DFT results

LaRhSi$_3$ (I4mm, tetragonal), substitutional Sb on the Si site (Sb$_{Si}$) (5-fold site), 1 in 15 by DFT-PBE (remark: doubtful: the average over energy may be far from the value at the Fermi level itself, and can even change the other way) → DOS near E$_F$ (about ±0.4 eV) 0.329 states/eV per atom
ordered GeSb$_2$Se$_{0.5}$Te$_{3.5}$ (P1, triclinic), neutral Se on the Ge site (Se$_{Ge}$) (site 2 of 2), 28-atom cell, from the pure elements by rVV10 (remark: doubtful) → formation energy E$_f$ 0.85 eV
WGeSi (I4mm, tetragonal), (110) slab, 4.6 Å film by DFT-PBE → surface formation energy 1.86 J m⁻²
B$_2$Te$_5$ (I4/m, tetragonal) by SCAN → calculated maximum gap around the Fermi energy 0.783 eV, calculated electronic gap between occupied and empty levels 0.783 eV